amorphous InGaZnO_x (In/Ga/Zn molar ratio 1/3/6), O atom (bonded to 1 Ga and 3 Zn at 1.82 to 2.25 Å), defect-free, quenched sample 2
functional: LAK on r2SCAN geometries
remark: such values missed their lab check; a learned potential made the glass
¹⁷O quadrupolar coupling constant C_Q: 3.57 MHz

beta-silicon nitride, As on the N site (As_N), on the N site with 3 Si neighbours at a mean 1.73 Å, net spin 1 μB at charge +1 and 0 μB at charge 0, in a metastable form at charge 0
functional: DFT (r2SCAN)
remark: one charge is never the lowest (negative U); such values missed their lab check
PL FWHM (0 K, electron capture, initial charge +1): 0.61 eV
emission linewidth at 0 K for hole capture by the 0 charge state: 0.56 eV

amorphous InGaZnO4 with a surface OH density of 6.9 nm⁻², surface O atom (bonded to 2 Zn, and to Hf of the adsorbate; accepting an H bond from O; 1.7 Å below the adsorbate-free surface's top heavy atom) beside intact adsorbed HfCl4, coverage 0.86 per nm²
functional: HSE06 ΔSCF on r2SCAN+rVV10 geometries
remark: its lab check passed, but had no case like this; one small patch, and a learned potential made the glass; the surface is metastable, as it has a lower form; a bond of the surface opens
O 1s BE (vs. E_vac of the adsorbate-free surface, one-point calibration to experiment): 534.52 eV
ΔBE(O 1s) vs. the substrate peak: -0.01 eV

amorphous Ga2O3, Ga atom (bonded to 5 O at 1.89 to 1.99 Å), defect-free, quenched sample 3
functional: HSE06 on r2SCAN geometries
remark: such values missed their lab check; a learned potential made the glass
⁷¹Ga C_Q: 30.6 MHz

Ru(0001) (clean surface), HfCl4 adsorbed on a full inhibitor layer of aniline (bound by aniline → C6H6N* + ½ H2; 1.9 per nm²), 1.57 nm² cell
functional: rev-vdW-DF2//r2SCAN+rVV10
remark: not checked against measurements
adsorption energy for molecular (undissociated) adsorption, negative if favorable: -2.81 eV

gaseous bis(trimethylsilyl)tellurium (Te(SiMe3)2), Te atom (bonded to 2 Si), isolated molecule
functional: r2SCAN on r2SCAN+rVV10 geometries
ground-state partial charge on Te from Bader analysis: -0.92 e
Bader charge on Te in the core-hole state, including the charge of the hole: -0.55 e

RhCp(CO)2 adsorbed on Al/Rh-terminated RhAl(110)
functional: rev-vdW-DF2
ZPE change on adsorption: -0.01 eV
net Bader charge of the adsorbate: -0.61 e
work function change upon adsorption at one adsorbate per 1.77 nm²: -0.39 eV
ω_max of the adsorbate (harmonic): 3161 cm-1

ferroelectric orthorhombic hafnium oxide, C on the O site (C_O), charge +1, spin 1/2, on the O site with 4 Hf at a mean 2.18 Å, about C1 symmetry, nucleus: Hf with 7 O at 2.04 to 2.25 Å, 4.52 Å from the atom with the most spin
functional: DD-PBE0 on HSE06 geometries
remark: the electron may be partly the host's own
net spin within the atom's Voronoi cell: 0.005 electrons

amorphous In-Ga-Zn oxide (In:Ga:Zn = 2:3:1), O atom (bonded to 4 In; 3.71 Å from the defect) at interstitial H (charge +1; as a hydroxyl; nearest metals In at 2.7 Å, In at 2.8 Å, In at 2.9 Å, In at 2.9 Å and In at 3.0 Å)
functional: LAK on r2SCAN geometries
remark: such values missed their lab check; a learned potential made the glass; the sign means little, as η is near 1
¹⁷O quadrupolar coupling constant C_Q: -2.19 MHz

Sn_3 supported on hydroxylated α-Al2O3 (0001) with 15.3 bridging OH/nm², lowest form found, unreacted with the surface
functional: rev-vdW-DF2
remark: the same calculation in r2SCAN+rVV10 missed its lab check; the program warned about an electronic state
mean adsorption energy per atom relative to free atoms (positive = exothermic): 2.20 eV

bare Si(001) slab with the (2×1) reconstruction, band of the bend of SiH bonded to two Cl and Ge (the lower in wavenumber of 2 such; one mode per cell) at the reacting site after the step SiH2Cl2(g) → SiHCl2* + H* (at the two atoms of one dimer (bare Si and bare Ge)), 2.4 nm² cell
functional: rev-vdW-DF2
remark: not checked against measurements; the product may have lower forms
out-of-plane IR intensity per cell: 76 km/mol

amorphous In2O3, H atom (neighbours In at 1.89 Å (which has 5 O), In at 1.90 Å (4 O); nearest O at 2.42 and 2.44 Å) at interstitial H (charge -1; as H on metal; nearest metals In at 1.9 Å, In at 1.9 Å, In at 2.6 Å, In at 2.6 Å and In at 3.8 Å)
functional: HSE06 on r2SCAN geometries
remark: such values missed their lab check, which had only other elements; a learned potential made the glass; usually not the lowest form at this charge
quadrupolar coupling C_Q(²H): 0.047 MHz
asymmetry parameter η of the electric field gradient tensor: 0.48

Al(N(CH3)2)2F surface species on the Al-terminated (110) facet of Al3Ta
functional: RPBE//rev-vdW-DF2
remark: the same calculation in rev-vdW-DF2 missed its lab check on binding energies
Gibbs free energy change on adsorption (harmonic) at 200 °C and 10 Pa: -0.07 eV
Gibbs free energy change on adsorption (harmonic) at 300 °C and 10 Pa: 0.25 eV
Gibbs free energy change on adsorption (harmonic) at 400 °C and 10 Pa: 0.56 eV

N-incorporated SiO2 on Si(001), Si atom (bonded to 4 O at 1.61 to 1.63 Å; bonded to the added O; 1.6 Å into the amorphous SiO2 from the interface) at an N dangling bond (backed by two Si) with O in place of the N (charge 0; 1.9 Å into the amorphous SiO2 from the interface) in a stack
functional: HSE06 ΔSCF
remark: atoms' shifts narrowly missed their lab check; one small model of the interface; the frozen core made Si's shifts 12% too large in test molecules
Si 2p chemical shift relative to the same atom in the absence of the defect: 0.43 eV

gaseous Hf(SiH3)(OMe)3, name: trimethoxo(silyl)hafnium
functional: binary-encounter-Bethe (BEB) theory on Hartree-Fock orbitals with an ωB97M-V threshold
remark: not checked against measurements; Hartree-Fock's electronic state may differ from DFT's
total electron ionization cross section at 10 eV: 0.337 Å²
total electron ionization cross section at 12 eV: 0.861 Å²
total electron ionization cross section at 15 eV: 3.07 Å²
total electron ionization cross section at 20 eV: 7.27 Å²
total electron ionization cross section at 30 eV: 13.9 Å²
total electron ionization cross section at 50 eV: 19.5 Å²

amorphous In-Ga-Zn oxide (In:Ga:Zn = 1:2:1), Ga atom (bonded to 4 O at 1.83 to 1.85 Å), defect-free, quenched sample 1
functional: r2SCAN with semicore states
remark: such values missed their lab check; a learned potential made the glass
⁷¹Ga C_Q: 11.9 MHz